Simulation summary

[HSE06-D3(BJ)//r2SCAN+rVV10 with a ωB97M-V cluster correction] (101) surface of α-cristobalite SiO₂ with 4.9 Q³ silanols per nm², reaction O-Ti(C5H5)(NMe2)2* + NH3 → O-Ti(C5H5)(NH2)(NMe2)* + HNMe2 (co-reactant's ligand exchange; following O-H* + TiCp(NMe2)3 → O-Ti(C5H5)(NMe2)2* + HNMe2; the grafted Ti is bonded to one O of the surface), cell area 1.63 nm² (remark: not checked against measurements): reactant Ead (negative for exothermic adsorption) = -0.74 eV, overall reaction energy ΔE (isolated reactants → isolated products) = 0.15 eV, reaction energy from isolated reactants to adsorbed products (before desorption) = -0.11 eV, desorption energy of the gaseous byproduct = 0.26 eV